Q: What does PBE0-D3(BJ)//ωB97X-D3(BJ) give for the gas-phase protolysis TiCpCl3 + N2H4 → Ti(NH2NH)CpCl2 + HCl (remark: the same calculation in ωB97M-V missed its lab check on transition metals' reaction enthalpies)?
A: The enthalpy change from reactants to products at 298 K is 16.4 kJ mol⁻¹.

Task: estimate the optB88-vdW on rev-vdW-DF2 geometries result for an ordered monolayer of the alkyne C20H38 (R-C≡CH → RCC* + ½ H2, R = octadecyl) on bare (111)-oriented nickel surface (5.5 molecules per nm², 2 per cell) (remark: not checked against measurements; noisy by about 0.05 eV).
Answer: bare-substrate work function 5.39 eV

Q: What does RPBE//r2SCAN+rVV10 give for the reaction Ga(OH)* + F* + H2O(g) → Ga(OH)2* + HF(g) at a top Ga atom (originally bonded to 5 F) on GaF3(01-12) at its fivefold site (2.01 nm² cell) (remark: not checked against measurements)?
A: The reaction energy of the ligand uptake step is 0.06 eV.

Q: What does r2SCAN+rVV10 give for EtSH adsorbed on a free monolayer of MoSe2 (coverage 0.66 per nm², intact)?
A: The shortest non-bonded adsorbate H to surface Se distance is 2.98 Å.

Task: estimate the r2SCAN+rVV10 result for Al-doped antipolar Pbca ZrO2 (Al on 12.5% of cation sites, compensating vacancies on 3.12% of O sites) with the dopants filling adjacent cation planes normal to the polar-phase b axis one after another (stress-free, Zr28Al4O62 cell) (remark: not checked against measurements).
Answer: smallest of the three pseudocubic lattice parameters 4.972 Å, middle pseudocubic lattice parameter 5.050 Å and pseudocubic long-axis length 5.222 Å

Q: What does RPBE//rev-vdW-DF2 give for the reaction Ta(N(CH3)2)5* → Ta(N(CH3)2)4* + N(CH3)2* on N-terminated ε-TaN(10-11) (remark: the reactant is unbound in this method, so this means little; the top lies below the separated reactants or products)?
A: The activation barrier relative to the adsorbed reactant is -0.08 eV.

Q: What does PBE0-D3(BJ) on r2SCAN+rVV10 geometries give for the reaction Si-Si + H2 → Si-H + H-Si of one molecule with one Si-Si bond in silicon-rich amorphous SiN:H network in which H makes up 13% of the atoms (Si52N56H16 cell) (lowest found in a search over such bonds) (remark: barely checked against measurements; the glass is a bond-switching model; probably about 0.2 eV too low, to judge by coupled cluster on molecules)?
A: The transition-state energy relative to the gas-phase molecule and pristine glass is 1.29 eV.

Task: estimate the r2SCAN molecular dynamics result for the recoil ejection of H from the surface of H-terminated Si0.5Ge0.5(100)-(2×1) (one H per dimer atom) after addition of 4.9 HCl per nm² (kick along the outward normal to the H atom, which has 1 H-Ge bond to the surface and lies 1.98 Å below the highest atom, 1.22 nm² cell at 0 K, one trajectory after a recoil of 3.443 eV).
Answer: potential energy change ΔV at 2.22 fs along the trajectory 1.08 eV, potential energy change ΔV at 5.2 fs along the trajectory 2.41 eV, potential energy change ΔV at 9.7 fs along the trajectory 2.92 eV, potential energy change ΔV at 15.96 fs along the trajectory 3.13 eV, potential energy change ΔV at 25.19 fs along the trajectory 3.20 eV and potential energy change ΔV at 33.93 fs along the trajectory 3.22 eV